First-principles data

## Mn2Fe3Pt2Ni3 in P4/mmm
DFT-PBEsol results
remark: doubtful
total magnetic moment per atom: 0.46 μB/atom

## NbRuCoGa in F4̄3m, No. 216, lattice fixed to that of NbRuCoAl
DFT (r2SCAN) results
total magnetic moment per atom: 0.25 μB/atom

## Ca₃YNP₂ in Immm, No. 71
DFT-PBEsol results
CBM effective mass: 0.24 m_0

## AuPb in P6₃/mmc, No. 194
DFT-PBEsol results
θD^el: 131.3 K

## Cd₄STe₃ in P3m1, No. 156
DFT-PBEsol results
Hill shear modulus: 13.96 GPa
aggregate Young's modulus Y (VRH): 37.88 GPa
second-order elastic constant C11: 63.13 GPa
second-order elastic constant C12: 35.73 GPa
second-order elastic constant C13: 30.97 GPa

## RuCo₂Ni₂Si₁₀ in R3m, No. 160
revTPSS results
density of states N(E) averaged over approximately EF ± 0.4 eV: 0.262 states/eV per atom

## MnFe₂Sn in P4/mmm, No. 123
OFR2 results
density of states N(E) averaged over approximately EF ± 0.4 eV: 0.904 states/eV per atom
near-EF spin polarization: 0.16 %
maximum spin magnetic moment on a single atom: 3.001 μB

## MgCuZn₂O₄ in I4̄2m, No. 121
BEEF-vdW results
density of states N(E) averaged over approximately EF ± 0.2 eV: 0.672 states/eV per atom
near-EF spin polarization: -98.29 %
maximum spin magnetic moment on a single atom: 0.553 μB